{"compound": "amorphous SiO2 (4.1 F nm⁻²)", "system": "etch step (*O)2SiF2 + Cl(g) → (*O)SiClF2 + *O• (Cl• breaking the Si-O back bond, from the Si side; once the site has reacted with 1 HF), at a site where one Si atom starts bonded to F at 1.56, F at 1.57, O at 1.60, O at 1.60 Å, 1.45 nm² cell", "method": "HSE06-D3(BJ)//r2SCAN+rVV10", "remark": "this method missed its lab check on barriers; one patch of a glass that a learned potential made; one site of one small amorphous model; semilocal DFT tends to lower or remove radicals' barriers; the surface is metastable, as it has a lower form", "intrinsic activation energy (relative to the adsorbed reactant) [eV]": 1.41, "overall activation barrier (maximum energy increase from any state to a subsequent one) [eV]": 1.41}
{"compound": "monoclinic HfO2", "space_group": "P21/c", "system": "Ba on Hf's site next to Ba on Hf's site, charge 0, on the O site with 3 Hf at 2.04 to 2.14 Å, atom: O with 1 O at 1.46 Å, 2 Hf at 2.04 to 2.64 Å and 2 Ba at 2.59 to 2.65 Å, part of the defect", "method": "PBEsol ΔSCF on r2SCAN geometries", "remark": "such values missed their lab check", "ΔEB(O 1s) relative to the perfect-crystal O site average [eV]": 2.30}
{"compound": "GaN", "system": "P_{N}-Ga_{i} complex, net spin 0 μB at charge +3 and 1 μB at charge +2, in a metastable form at charge +2", "method": "r2SCAN + one-dimensional multiphonon theory with HSE06 coupling", "remark": "one charge is never the lowest (negative U); other routes probably dominate; the repulsion is overstated; such values missed their lab check badly, and real capture can be far faster", "direct multiphonon-emission cross section for valence-band hole capture at 300 K, q = +2 [cm²]": 6.7e-23}
{"compound": "monoclinic ZrO2", "system": "Ga_{Zr}-Ga_{Zr} complex, charge -2, atom: O with 1 Ga at 1.96 Å and 2 Zr at 2.14 to 2.17 Å, 2.0 Å from the defect", "method": "HSE06 ΔSCF on r2SCAN geometries", "remark": "such values missed their lab check", "O 1s core-level shift relative to the same site in the perfect crystal [eV]": -0.87, "ΔEB(O 1s) relative to the perfect-crystal O site average [eV]": -0.62}
{"compound": "alpha-Al2O3", "system": "La_{Al}-Zr_{Al} complex, in its lowest form at each charge", "method": "DD-r2SCAN", "remark": "the supercell may bias an open shell's anisotropy; not checked against measurements", "linear strain dependence of the formation energy under in-plane biaxial tension on (001), defect charge -1, Fermi level pinned at the valence band edge [meV/%]": -1123, "strain sensitivity of the defect formation energy under [100] uniaxial tensile stress, signed minimum over orientations (q = -1, Fermi level at VBM) [meV/%]": -446, "upper limit over orientations of the formation energy vs. tensile strain slope, uniaxial stress along [100], charge -1, Fermi energy at the valence band edge [meV/%]": -369}
{"compound": "N2 dissociation (N2* → 2 N*) on Mo(321) with 12.6 preadsorbed NH per nm²", "system": "1.11 nm² cell", "method": "optB88-vdW//rev-vdW-DF2", "remark": "the same calculation in rev-vdW-DF2 missed its lab check on clean surfaces' barriers; the barrier may be too high, as the path starts above the reactants' lowest state; the layer rearranges into a higher form than its reference, and a lower one may exist; any barrier to entering the layer is left out", "transition-state level on the energy profile, with the gas-phase reactant as zero [eV]": 0.20}